First-principles data

According to r²SCAN, an In atom (neighbours O at 2.05, 2.09 and 2.22 Å; nearest metal Zn at 3.09 Å; 2.04 Å from the defect) with the most spin in its sphere at an O vacancy (charge +1; the missing O was bonded to 1 In and 3 Zn; nearest metals In at 2.0 Å, Zn at 2.4 Å, Zn at 2.5 Å, Zn at 2.7 Å and Zn at 3.7 Å) in amorphous In-Ga-Zn-O (In:Ga:Zn = 5:1:6) (remark: a learned potential made the glass; this form is never the stable one in HSE06) has a local s spin magnetization inside the PAW sphere of 0.148 electrons, a p-projected spin density integrated over the atomic PAW sphere of 0.110 electrons and a d spin density integrated over the atom's PAW sphere of -0.005 electrons.
At the r²SCAN level, N on O's site with added H near the interface of amorphous Al2O3 on amorphous InGaZn4O7 (6.4 Å into the amorphous InGaZn4O7 from interface 1) (remark: one site in one model; a metastable level in HSE06; the glass itself may hold the carrier; includes a wider rearrangement of the stack; its depth differs with its charge; the same calculation in HSE06 missed its lab check) shows an ε(+3/+2) − E_VBM, a-InGaZn4O7 of 0.47 eV.
At the r²SCAN level, aluminum-doped ZrO2 in the polar Pca2_1 phase, Al on 6.25% of cation sites with compensating V_O on 1.56% of O sites ((001) thin film under -1% epitaxial strain, equal biaxial, one Zr30Al2O63 SQS supercell, single-domain, Cartesian 1 along the longest lattice vector of the polar cell, 3 along +P with fluorite as the zero of polarization) (remark: not checked against measurements) shows a piezoelectric coefficient e33 of -0.93 C/m2, a piezoelectric coefficient e31 of -1.12 C/m2, a piezoelectric coefficient e32 of -2.13 C/m2, a piezoelectric coefficient e15 of -0.15 C/m2 and a piezoelectric coefficient e24 of 1.13 C/m2.
At the HISS + transition-state theory with a kT/h prefactor level, DB_Si (Ge2O back-bond configuration) near the Si0.75Ge0.25(001)/SiO2/HfO2 interface (Si0.75Ge0.25 at the in-plane lattice constant of Si) (0.4 Å into the Si0.75Ge0.25 from interface 4, the lower (001) face of Si0.75Ge0.25 against SiO2, total charge -1, reaction: Si-H + H in a bond of the channel → bare Si + H2) (remark: one path at one site in one model; the bonds that change differ from those named; the same calculation in HSE06 missed its lab check) shows a common logarithm of the forward rate coefficient in s⁻¹, with zero-point correction, at 125 °C of -8.1 and a common logarithm of the forward rate coefficient in s⁻¹, with zero-point correction, at 400 °C of 0.7.
According to transition-state theory on optB88-vdW//r2SCAN+rVV10, H2 adsorbed on amorphous HfO2 with 6.7 OH per nm², carrying the product of O-H* + RuO4 → O-RuO3(OH)* (1.19 nm² cell) (remark: not checked against measurements; one patch of a glass that a learned potential made) has a k_B T² d ln k_des/dT for molecular desorption at 250 °C of 0.06 eV, a log10 of the molecular desorption rate constant in s⁻¹ at 150 °C of 11.9, a log10 of the molecular desorption rate constant in s⁻¹ at 250 °C of 12.1, a log10 of the molecular desorption rate constant in s⁻¹ at 350 °C of 12.2 and a log10 of the molecular desorption rate constant in s⁻¹ at 450 °C of 12.2.
At the DD-PBE0 on HSE06 geometries level, a Si–F defect pair (Si_Ga–F_i) in InGaZnO4 (space group P2/m, No. 10) (Ga and Zn ordered in rows, charge +1, spin 1/2, about C1 symmetry, nucleus: Ga with 4 O at 1.82 to 1.86 Å, 1.82 Å from the atom with the most spin) (remark: a lower, rearranged state exists) shows a ⁶⁹Ga quadrupolar coupling constant C_Q of -16.7 MHz and a ∫(ρ↑ − ρ↓) dV over the atom's Voronoi cell of -0.009 electrons.
At the HSE06 level, a Li interstitial defect in trigonal Te (space group P3121, No. 152) (Δμ_i = 0 for all elements, relative to the elemental phases) (remark: an unsure finite-size correction; a lower state may be missing; not checked against measurements) shows a midgap formation energy of -0.89 eV, an equilibrium charge state for a mid-gap Fermi level of 1 e and an E_form at the VBM (q = +1) of -1.25 eV.
According to transition-state theory on rev-vdW-DF2//r2SCAN+rVV10, bis(ethylcyclopentadienyl)ruthenium adsorbed on a full inhibitor layer of (dimethylamino)trimethylsilane (bound by SiMe3(NMe2) + H* → SiC3H9* + C2H7N; 2.5 per nm²) on disordered RuO2 layer on Ru(0001), with 3.8 OH per nm² (a model of ruthenium's native oxide) (1.57 nm² cell, gas at 10 Pa) (remark: not checked against measurements; its electronic state is in doubt; one patch of a glass that a learned potential made; with estimated vibrations) has a log10 of the equilibrium site occupancy (fraction of sites) by the intact molecule at 250 °C, neglecting reactions of -9.2.
At the PBEsol ΔSCF on r2SCAN+rVV10 geometries level, a Cl atom (in AlClHO; bonded to Al; accepting an H bond from O) of the adsorbed product of the step O-AlCl2* + H2O → O-AlCl(OH)* + HCl (earlier: AlCl3 monomer binds at O-H and loses Cl as HCl) on (0001)-oriented α-Al2O3 with its surface hydroxylated to 15.3 bridging OH per nm² (θ = 0.73 nm⁻²) (remark: not checked against measurements; the product may have lower forms) shows a Cl 2p3/2 core-level shift with respect to Al-bound Cl in gaseous AlCl3 of -3.94 eV.
According to transition-state theory on r2SCAN-D4//PBE0-D3(BJ), the gas-phase reaction Pt(MeCp)Me3 + H2O → Pt(MeCp)Me2(OH) + CH4 (remark: not checked against measurements; the barrier from the reactants' complex may be much higher) has a log10(k′/s⁻¹), with k′ the pseudo-first-order rate constant at 100 Pa co-reactant and 200 °C of -13.8, a log10(k′/s⁻¹), with k′ the pseudo-first-order rate constant at 100 Pa co-reactant and 300 °C of -11.0 and a log10(k′/s⁻¹), with k′ the pseudo-first-order rate constant at 100 Pa co-reactant and 400 °C of -9.0.
According to r²SCAN, an O atom (bonded to 2 In and 1 Ga; 2.49 Å from the defect) at interstitial H (charge -1; as H on metal; nearest metals In at 2.0 Å, Ga at 2.1 Å, In at 2.2 Å, Ga at 2.6 Å and Ga at 3.0 Å) in amorphous In-Ga-Zn-O (In:Ga:Zn = 2:2:1) (remark: such values missed their lab check; a learned potential made the glass; usually not the lowest form at this charge) has a NQCC C_Q for ¹⁷O of -3.85 MHz and a quadrupole asymmetry parameter η of 0.81.
At the B2GP-PLYP-D3(BJ)//ωB97X-D3(BJ) level, the gas-phase dissociative ionization e⁻ + TeOBr → TeBr⁺ + O + 2 e⁻ (remark: not checked against measurements) shows a minimum energy thermochemically required for the reaction at 0 K of 12.09 eV.
At the HSE06 (relaxed in HSE06) level, a single O2 molecule in an interstitial position in amorphous 1:1 In-Zn oxide (at a site beside a void where it rests at charge -1 as a superoxide ion, with O bonded to Zn at 1.99 Å, Zn at 2.09 Å, and O bonded to Zn at 2.32 Å, In at 2.41 Å, Fermi level at the conduction band minimum, against O2 gas) (remark: a learned potential made the glass; not checked against measurements, and a related check on crystals missed; without dispersion; one site in one model; includes a lasting rearrangement of the glass) shows a defect formation energy, q = -2 of 0.45 eV.
According to PBEsol, (Na, Y)-codoped w-ZnO with Na on 4.17% and Y on 4.17% of cation sites (zero external stress, random alloy modelled by one Zn44Na2Y2O48 SQS) (remark: not checked against measurements) has a static dielectric constant perpendicular to c at fixed strain of 9.71 and a static k value along c at fixed strain of 11.24.
According to r²SCAN, a F–Ge defect pair (F_O–Ge_Si) in alpha-quartz SiO2 (space group P3221, No. 154) (charge state -1) has a Si Bader charge (one atom, 1.5 Å from the defect center) of 3.05 e, an O Bader charge (one atom, 2.3 Å from the defect center) of -1.49 e, an O Bader charge (one atom, 2.6 Å from the defect center) of -1.62 e, an O Bader charge (one atom, 2.7 Å from the defect center) of -1.62 e, a partial charge q from Bader analysis of one O atom 2.8 Å away from the defect center, the lower in signed value of 2 types there of -1.62 e and a mean Bader charge on the 2 O atoms in the higher-valued of 2 groups at 2.8 Å from the defect centre of -1.48 e.
According to optB88-vdW//rev-vdW-DF2, F adatom on Cu(111) (remark: the same calculation in rev-vdW-DF2 missed its lab check on binding energies) has a ΔG_ads (harmonic approximation, 200 °C, 10 Pa) of -3.05 eV, a ΔG_ads (harmonic approximation, 300 °C, 10 Pa) of -2.84 eV and a ΔG_ads (harmonic approximation, 400 °C, 10 Pa) of -2.63 eV.
At the rev-vdW-DF2 level, H substituting for one Ru atom at a depth of 1.3 Å in Al-terminated RuAl(100) (H sits at the side of the vacancy, whose formation is included) shows a h_H above the clean-surface top atomic plane of -2.64 Å, a Δr(H) relative to the lattice site of 1.38 Å, a distance between H and the closest Ru atom of 1.65 Å, a Bader charge on H of -0.44 e and a largest atomic displacement in the host lattice of 0.12 Å.
According to harmonic transition-state theory on optB88-vdW//rev-vdW-DF2, the reaction Mo((CH3)3CN)2(N(CH3)2)2* + O* → Mo(CH3C(CH2)(CH3)N)((CH3)3CN)(N(CH3)2)2* + OH* on Mo(321) (remark: the same calculation in rev-vdW-DF2 missed its lab check on barriers) has a log10 of the forward rate constant in site⁻¹ s⁻¹ at 200 °C and unit coverages of -8.3, a log10 of the forward rate constant in site⁻¹ s⁻¹ at 300 °C and unit coverages of -4.9, a log10 of the forward rate constant in site⁻¹ s⁻¹ at 400 °C and unit coverages of -2.5 and a log10 of the site-normalized backward rate constant in s⁻¹ at unit coverages, 300 °C of -6.6.
At the PBEsol ΔSCF on r2SCAN+rVV10 geometries level, a C atom (bonded to 2 F, and to 2 Rh of the surface) of intact adsorbed CF2 on bare Rh(111) (coverage 1.01 per nm²) (remark: its lab check passed, but had no case like this) shows a C 1s BE (vs. E_F, one-point calibration to experiment) of 287.11 eV.
At the LDA on r2SCAN+rVV10 geometries level, K in place of Li at the 180° domain wall on (11-20) in R3c LiNbO3 (the Y wall, charge 0, defect at (0.25, 0.25, 0.25) of the non-polar parent's rhombohedral cell, one defect per 82 Å² of wall) (remark: not checked against measurements) shows a binding energy of the defect to the domain wall, positive for attraction of 0.136 eV and a magnitude of ΔE between the domains on either side of the wall of 0.003 eV.
At the PBEsol level, O interstitial at the Σ27 boundary joining (1 -4 1) and (-11 -4 5) planes of two bcc W grains, asymmetric, misorientation 35.4° (site 46 of 88, sorted from most to least stable with an ML potential, 0.78 solute atoms nm⁻²) (remark: not checked against measurements; it moved off that site as it relaxed) shows an E_seg relative to the most stable site in bulk W (negative if bound) of -2.22 eV.
At the PBEsol level, polar o-HfO2 co-doped with cation-site Y (12.5%) and anion-site F (6.25%) (0 GPa, one Hf28Y4O60F4 quasirandom supercell, lowest of the unconstrained ferroelectric switching paths found, 32 formula units) (remark: not checked against measurements) shows an energy barrier for polarization reversal of 57.3 meV per formula unit.
At the DD-PBE0 on HSE06 geometries level, a substitutional Si impurity at the N site in AlN (charge +2, spin 3/2, about C3v symmetry, nucleus: N with 4 Al at 1.84 to 1.91 Å, 3.17 Å from the atom with the most spin, mean of 6 alike) shows an isotropic ¹⁴N hfcc of 3.16 MHz, a ¹⁴N anisotropic hyperfine constant b (A∥ = a + 2b) of 1.24 MHz, a quadrupolar coupling constant C_Q for nitrogen-14 of 0.22 MHz and a ∫(ρ↑ − ρ↓) dV over the atom's Voronoi cell of 0.066 electrons.
According to r2SCAN+rVV10, the band of the symmetric Si-H stretch of SiH2 bonded to two Ge (one mode per cell) at the reacting site after the step SiH2(g) → SiH2* (at the two atoms of one dimer (bare Ge and bare Ge)) on clean (2 × 1) Si(001) surface (lateral cell size 2.4 nm²) (remark: the product may have lower forms) has a ν̃_harm of 2206 cm-1, an anharmonic wavenumber estimated from a Morse potential of 2128 cm-1 and a harmonic frequency with H replaced by D of 1577 cm-1.